{"compound": "Al3SbTe2", "space_group": "I4/mmm, #139", "method": "r²SCAN", "density [g/cm³]": 5.205, "mean distance to the nearest neighbour [Å]": 2.861, "lattice constant a [Å]": 4.093, "lattice constant c [Å]": 17.44, "mean distance from Sb to its 6 nearest neighbours [Å]": 2.872}